compound  space group  system  functional  remark  result
ordered RbAgSe₀.₅Te₀.₅  P-6m2  -3% biaxial strain in the (10-10) plane  vdW-DF3-opt2  without LO-TO splitting  ω_max(Γ) 171 1/cm
TiSn  P6₃/mmc  -  HSE06  -  lowest zone-centre optic mode frequency (negative when imaginary) 124.2 1/cm
ordered Mg₀.₄Cd₀.₆Se₀.₆S₀.₄  Cm  -  r2SCAN  -  average electronic part of the relative permittivity 5.134; polarization-averaged long-wavelength refractive index 2.266
In2GeS  R-3m  -  PET-OMat-S (machine-learned potential)  -  bulk modulus B0 52 GPa
Sn₃S₅Te  P3m1  -  vdW-DF3-opt1  -  heat of formation -0.42 eV per atom
Ba2InAuAs2  P-6m2  -  r2SCAN  -  D_calc 6.832 g/cc; mean nearest-neighbour distance 2.951 Å; lattice parameter along the a axis 4.649 Å; c-axis lattice parameter 9.559 Å; average of the 3 shortest interatomic distances from the In site 2.684 Å
ZrP₂O₆F₂  P-3m1  +2% biaxial strain in the (0001) plane  rVV10  without LO-TO splitting  ω_max(Γ) 1070 1/cm
CdB2  P6/mmm  -  r2SCAN  -  density of states within about 0.4 eV of the Fermi energy 0.219 states/eV per atom
Ag₃CoAl₄  P4/mmm  -  optB86b-vdW  -  density of states within about 0.2 eV of the Fermi energy 0.400 states/eV per atom; spin polarization near EF -15.14 %; largest on-site spin moment 0.555 μ_B
Hf₂CSi  P6₃/mmc  -  PET-OMAD-S (machine-learned potential)  -  Voigt–Reuss–Hill shear modulus 98.72 GPa; modulus of elasticity (Hill average) 245.7 GPa; C11 260.3 GPa; C12 91.64 GPa; C13 115.9 GPa; C33 279.7 GPa
Cl3F  Cmc21  at 8 GPa  PBEsol+D3  -  V/N 16.6 Å3/atom
ZrTaAlC  P-3m1  -  PBEsol  -  lowest zone-centre optic mode frequency (negative when imaginary) 68.39 1/cm; ρph(300 K) in the ab plane 25.97 micro-ohm cm; phonon-induced electrical resistivity in the c direction at 300 K 44.29 micro-ohm cm; dimensionless electron–phonon coupling λel-ph 0.396; mean free path le of conduction electrons at 300 K 8.583 nm